Within r²SCAN+rVV10, Ta$_{2}$Si (101) (CuAl2 structure) covered by Zr (0001) (remark: this method failed its lab check) is found to have an ideal work of separation of 4.16 J m⁻², a W$_{ad}$ (capped at 2γ_metal) of 3.90 J m⁻² and an equilibrium wetting angle θ$_{eq}$ of 0 °.